First-principles data

When a Ga atom (bonded to 4 O; 3.30 Å from the defect) at an O vacancy holding two H (charge +2; as one H on metal and a hydroxyl; the missing O was bonded to 1 In, 1 Ga and 1 Zn; nearest metals Zn at 1.9 Å, Ga at 2.0 Å, In at 2.5 Å, Ga at 2.7 Å and Ga at 3.1 Å) in a-InGaZnO₄ is calculated with HSE06 on r2SCAN geometries (remark: such values missed their lab check; a learned potential made the glass), the C_Q(⁷¹Ga) is 13.9 MHz.